DFT results

| Formula | Symmetry | System | Method | Remark | Specific surface energy [J/m^2] | experimental value |
|---|---|---|---|---|---|---|
| SrZrO3 | Pnma | (100) surface, 8.7 Å film | GGA-PBEsol | - | 1.26 | - |
| Ga2Al3P3As2 | Imm2 | (100) surface, 5.9 Å film | PET-MAD-S 1.6 (machine-learned potential) | - | 0.92 | - |
| aluminium oxide (Al2O3) | R-3, no. 148 | (11-20) surface plane, 7.2 Å thick layer | GGA-PBEsol | - | 1.87 | Al2O3 (phase not stated): mean surface energy 0.905 J/m² (face) |
| MgCdSe2(11-20) surface | R3m, no. 160 | 4.3 Å thick layer | PET-MAD-S 1.6 (machine-learned potential) | - | 0.38 | - |
| TiNiSi4(11-20) surface | R-3m, no. 166 | 7.3 Å thick layer | GGA-PBEsol | - | 1.64 | - |
| thortveitite (scandium disilicate) | - | (110) surface plane, 5.1 Å thick layer | GGA-PBE | doubtful: it includes the strain energy of another functional's geometry | 0.86 | - |
| In2Ga2AlAs5(11-20) surface | R3m, no. 160 | 8.2 Å thick layer | GGA-PBEsol | - | 0.59 | - |
| Al2AsBi(11-20) surface | R3m, no. 160 | 8.4 Å thick layer | MACE-MPA-0 (machine-learned potential) | - | 0.38 | - |
| magnesium metal (Mg) | Fm-3m, no. 225 | (311) surface plane, 8.1 Å thick layer | r2SCAN+D4 | - | 0.78 | Mg (P63/mmc): mean surface energy 0.79 J/m² |
| MoCo3(111) surface | Pm-3m, no. 221 | 6.1 Å thick layer | EAM (force field) | - | 1.84 | - |
| fluorite-type platinum dialuminide(110) surface | Fm-3m, no. 225 | 4.2 Å thick layer | PET-MAD-S 1.6 (machine-learned potential) | - | 1.50 | - |
| KO3Cl phase II(11-20) surface | - | 11.4 Å thick layer | r2SCAN meta-GGA | - | 0.18 | - |
| MgZnO2 | R-3m | (11-20) surface, 9.1 Å film | MACE-MPA-0 (machine-learned potential) | - | 1.67 | - |
| rock-salt cesium chloride(110) surface | - | 9.8 Å thick layer | DFT-LDA | doubtful: it includes the strain energy of another functional's geometry | 0.25 | - |
| MgZnSe2(10-10) surface | P63mc, no. 186 | 10.6 Å thick layer | rVV10 | doubtful: it includes the strain energy of another functional's geometry | 0.64 | - |
| WMo(110) surface | Cmme, no. 67 | 6.4 Å thick layer | GGA-PBEsol | - | 3.67 | - |